Mo(110) with 0.9 Cl per nm² on its terrace, etch step *Mo + *Cl → MoCl(g) (the Mo is an adatom, and takes Cl from the terrace), 1.12 nm² cell by r²SCAN+rVV10 => zero-point-energy contribution to the activation barrier -0.01 eV
the gas-phase dissociative electron attachment e⁻ + TeMe(SMe) → Te(SMe)⁻ + CH3 by B2GP-PLYP-D3(BJ)//ωB97X-D3(BJ) (remark: not checked against measurements) => reaction threshold energy from thermochemistry at 0 K 0.20 eV
amorphous SiO2 with 4.1 OH per nm², full inhibitor layer of pyridine (bound by pyridine → pyridine*), 1.45 nm² cell, 2.1 molecules per nm² by ωB97M-V//r²SCAN+rVV10 (remark: r2SCAN+rVV10 missed its lab check on layers' densities and losses; one more molecule would fit; one patch of a glass that a learned potential made; the slab has a lower form; this layer may not form) => mean energy of reaction per molecule -0.92 eV, reaction energy for reinstating the most weakly bound molecule in the layer -0.78 eV
the gas-phase dissociative ionization e⁻ + Cr(PF3)3 → Cr(PF3)2 + PF3⁺ + 2 e⁻ by B2GP-PLYP-D3(BJ)//ωB97X-D3(BJ) (remark: not checked against measurements; a ground state's spin is unsure; spin-contaminated) => reaction threshold energy from thermochemistry at 0 K 12.47 eV
vacant O site near the boundary between non-crystalline HfO2 and non-crystalline InGaZn4O7, interface 2, depth 1.8 Å into a-HfO2, first shell of 3 Hf, Fermi energy at the a-InGaZn4O7 VBM, molecular O2 as reference by r²SCAN (remark: one site in one model; the defect moves or rebonds away from this site; a lower structure may be missing; not checked against measurements) => E_form(q = +2) -0.78 eV
single Ir adatom at a B-type step on Ir(111) with Ru in every other edge site by GGA-PBEsol (remark: the added element's arrangement is assumed) => distance to the nearest Ir atom at the step's foot 2.51 Å, net Bader charge at the bottom of the step -0.13 e, magnitude of the Hirshfeld-partitioned spin moment at the step foot 0.00 μB
amorphous In-Ga mixed oxide with a molar In-to-Ga ratio of 2:1, H atom (of a hydroxyl; nearest O at 0.980 and 2.24 Å; its O has In at 2.19 Å (which has 6 O), In at 2.23 Å (6 O), In at 2.40 Å (5 O)) at interstitial H (charge +1; as a hydroxyl; nearest metals In at 2.6 Å, In at 2.6 Å, In at 2.9 Å, In at 3.2 Å and Ga at 3.4 Å) by HSE06 on r²SCAN geometries (remark: such values missed their lab check, which had only other elements; a learned potential made the glass) => C_Q (e²qQ/h) of ²H 0.259 MHz, electric field gradient asymmetry parameter 0.04
a-InGaZnO4 at a low density of 5.53 g/cm³, In atom (neighbours O at 2.09, 2.17, 2.20 and 2.21 Å; nearest metal Zn at 2.85 Å; 1.83 Å from the defect) with the most spin in its sphere at an O vacancy holding one H (charge 0; as H on metal; the missing O was bonded to 3 In and 1 Zn; nearest metals In at 1.8 Å, Zn at 2.2 Å, In at 2.5 Å, In at 2.7 Å and In at 2.8 Å) by r²SCAN (remark: a learned potential made the glass; it may ionize in a larger cell; this form is never the stable one in HSE06) => s contribution to the local spin moment in the PAW sphere 0.081 electrons, p-orbital spin population in the atom's PAW sphere 0.072 electrons, d-projected spin population within the atomic PAW sphere 0.015 electrons